DFT results

One impact of a neutral 25 eV Ar atom on monolayer hexagonal BN (h-BN), freestanding (incident along the normal, aimed at a point 0.1 Å from the middle of the widest gap between the top atoms, on a line that passes 1.35 Å from N at the top and 1.38 Å from B at the top, slab at 0 K) was studied in r²SCAN molecular dynamics (remark: not checked against measurements; one trajectory, not a mean), where its kinetic energy of the reflected Ar equals 1.33 eV, its share of its energy that the reflected Ar keeps equals 5.3 %, its exit angle of the reflected Ar (from the normal) equals 6 degrees and its scattering angle of the reflected Ar (from its incident direction) equals 174 degrees.